Calculated properties

Ga vacancy near the Al2O3/Ga-terminated GaAs(001) interface, 3.2 Å into the GaAs from interface 1, the upper cation-terminated (001) face of GaAs against Al2O3, at a site bonded to 4 As
functional: r2SCAN meta-GGA
remark: one site in one model; one charge is only metastable; includes a wider rearrangement of the stack; the defect moves or rebonds away from this site; not converged with the cell's size; the same calculation in HSE06 missed its lab check
Fermi level position above the GaAs VBM where the stable charge state changes between +2 and +1: -0.07 eV
Fermi level position above the GaAs VBM where the stable charge state changes between +1 and 0: 0.87 eV